monoclinic BiInHg2Sr (C2/m) was studied in PBEsol, where its theoretical band gap equals 0.0 eV.
NiPdGe2O8 (Imm2) was studied in PET-MAD-S 1.6 (machine-learned potential), where its volume equals 10 Å³ per atom.
orthorhombic MnMg2Se3 (Imm2) (pressure: 4 GPa) was studied in MS2 (remark: doubtful), where its hole mass (harmonic mean over directions) equals 0.531 m_e.
Within PBEsol, rhombohedral B7N5P2 (R3m) (ε_biax = -0.75% in the (11-20) plane) is found to have a volume of 7 Å³ per atom.
Within rev-vdW-DF2, orthorhombic CuMoZr6 (Pmmm) is found to have a density of states within about 0.2 eV of the Fermi level of 1.105 states/eV per atom.
tetragonal Ti4CaBa3O10 (I4/mmm) was studied in MACE-MPA-0 (machine-learned potential), where its energy of formation equals -2.9 eV per atom.
rhombohedral NbBi2LiO6 (R3) (ordered R3 structure with 40% unlike-atom pairs) was studied in PET-MAD-S 1.6 (machine-learned potential) (remark: doubtful: a label or description may not fit the structure that was computed), where its energy relative to the R3 order with 71% unlike pairs equals 75.46 meV/atom.
monoclinic AlMg2NaSeS3 (Cm) (ε_biax = +2% in the (010) plane) was studied in HSE06, where its theoretical band gap equals 4.0 eV.